Computed values

Calculations on the (100) surface of Sr2TiSnO6 (I4/m) (8.5 Å film) with PET-MAD-S 1.6 (machine-learned potential) yield a surface energy of 1.3 J/m².

Calculations on the (100) surface of La3Sn7 (Cmmm) (9.1 Å film) with r²SCAN yield a surface energy of 0.8 J/m².

With MACE-MPA-0 (machine-learned potential), we obtain for a (11-20)-oriented surface of akimotoite (magnesium metasilicate) (4.8 Å film) a surface energy of 1.1 J/m².

With PET-OMat-S+D3(BJ) (machine-learned potential), we obtain for a (11-20)-oriented surface of Ga3Al2P5 (R3m) (3.9 Å film) a surface energy of 0.9 J/m².